DFT results

Formula  Space group  Method  K0 [GPa]
Li3HoSb2  P-3m1  r²SCAN  47
NbAuAl2  P4/mmm  r²SCAN  155